According to DD-r²SCAN, a substitutional N impurity complexed with a substitutional B impurity in diamond cubic elemental silicon (space group #227) (global-minimum configuration found for each charge state) has a minimum principal component of the elastic dipole tensor, charge state -1, Fermi level at the valence band maximum (positive for expansion) of -26.4 eV, a second-largest principal value of the elastic dipole tensor P$_{ij}$ at q = -1 with the Fermi level at the valence band edge (positive sign for expansion) of -26.4 eV and a P$_{max}$(q = -1, E$_F$ = E$_{VBM}$), largest eigenvalue of the elastic dipole tensor (positive = expansion) of -4.5 eV.
According to HSE06, interstitial Ru in 4H-SiC (space group P63mc) (in its lowest form at each charge) (remark: not checked against measurements) has a minimum principal component of the elastic dipole tensor, charge state +2, Fermi level at the valence band maximum (positive for expansion) of 5.6 eV, a second-largest principal value of the elastic dipole tensor P$_{ij}$ at q = +2 with the Fermi level at the valence band edge (positive sign for expansion) of 21.0 eV and a P$_{max}$(q = +2, E$_F$ = E$_{VBM}$), largest eigenvalue of the elastic dipole tensor (positive = expansion) of 21.0 eV.
At the DD-r²SCAN level, the H interstitial complexed with a N dopant on an O site in corundum (aluminum(III) oxide) (global-minimum configuration found for each charge state) (remark: not checked against measurements) shows a lowest principal elastic dipole moment at charge 0 (positive sign: defect expands the lattice) of 2.9 eV, an intermediate eigenvalue of the elastic dipole tensor in charge state 0 (positive for lattice expansion) of 5.7 eV and a highest principal component of the elastic dipole tensor, P$_{max}$ (charge state 0, positive for expansion of the host) of 9.4 eV.
At the r²SCAN level, B on Hf's site in monoclinic HfO2 (space group P21/c) (in its lowest form at each charge) (remark: not checked against measurements) shows a minimum principal component of the elastic dipole tensor, charge state -1, Fermi level at the valence band maximum (positive for expansion) of -5.2 eV, a second-largest principal value of the elastic dipole tensor P$_{ij}$ at q = -1 with the Fermi level at the valence band edge (positive sign for expansion) of 2.4 eV and a P$_{max}$(q = -1, E$_F$ = E$_{VBM}$), largest eigenvalue of the elastic dipole tensor (positive = expansion) of 8.0 eV.
According to HSE06, an O-site vacancy complexed with a Cl dopant on an O site in zircon (ZrSiO$_4$) (at the energy minimum of the migration path) (remark: not checked against measurements) has a minimum principal component of the elastic dipole tensor, charge state +3, Fermi level at the valence band maximum (positive for expansion) of 4.6 eV, a second-largest principal value of the elastic dipole tensor P$_{ij}$ at q = +3 with the Fermi level at the valence band edge (positive sign for expansion) of 16.2 eV and a P$_{max}$(q = +3, E$_F$ = E$_{VBM}$), largest eigenvalue of the elastic dipole tensor (positive = expansion) of 22.2 eV.
At the HSE06 level, a Fe dopant on an Al site in wurtzite aluminium nitride (space group #186) (global-minimum configuration found for each charge state) (remark: not checked against measurements) shows a lowest principal elastic dipole moment at charge 0 (positive sign: defect expands the lattice) of 3.3 eV, an intermediate eigenvalue of the elastic dipole tensor in charge state 0 (positive for lattice expansion) of 3.7 eV and a highest principal component of the elastic dipole tensor, P$_{max}$ (charge state 0, positive for expansion of the host) of 3.7 eV.
According to HSE06, Zr on Si's site in beta-Si3N4 (space group P63/m) (in its lowest form at each charge) (remark: not checked against measurements) has a lowest principal elastic dipole moment at charge 0 (positive sign: defect expands the lattice) of 14.3 eV, an intermediate eigenvalue of the elastic dipole tensor in charge state 0 (positive for lattice expansion) of 21.6 eV and a highest principal component of the elastic dipole tensor, P$_{max}$ (charge state 0, positive for expansion of the host) of 25.0 eV.
According to r²SCAN, a Ti-site vacancy complexed with a Ga dopant on a Ti site in C54 titanium disilicide (space group #70) (at the energy minimum of the migration path) (remark: not checked against measurements) has a lowest eigenvalue of the elastic dipole tensor (positive for lattice expansion) of -6.3 eV, an intermediate eigenvalue of the elastic dipole tensor (positive for lattice expansion) of 1.9 eV and a largest eigenvalue of the defect force-dipole tensor (positive when the defect expands the lattice) of 4.5 eV.